Computed values

Calculations on a Zn atom (bonded to 3 O at 1.84 to 2.02 Å; 3.5 Å from the defect's centre; 0.3 Å into the amorphous In3GaZn2O8 from the interface) at an In vacancy with added 2 H (charge -1; 2.0 Å into the amorphous In3GaZn2O8 from the interface) in a stack of amorphous Al2O3 film on amorphous In3GaZn2O8 with HSE06 (remark: one small model of the interface) yield a q_Zn (IAO, ground state) of 1.53 e.
With HSE06, we obtain for a Zn atom (bonded to 4 O at 1.92 to 2.07 Å; 3.6 Å from the defect's centre; 1.2 Å into the amorphous HfO2 from the interface) at an O vacancy (charge +2; 2.4 Å into the amorphous InGaZnO4 from the interface) in a stack of amorphous HfO2 on amorphous InGaZnO4 (remark: one small model of the interface; includes a wider rearrangement of the stack; atoms move off their sites) a q_Zn (IAO, ground state) of 1.53 e.